| Formula | Symmetry | Functional | Remark | Mixing enthalpy with respect to I4mm BaSrTi2O6 and I4mm BaSrHf2O6 [meV atom⁻¹] |
|---|---|---|---|---|
| ordered Ba0.5Sr0.5Hf0.5Ti0.5O3 | F-43m | DFT (PBE) | doubtful: the cell and its end members may not have kept one structure | 4.987 |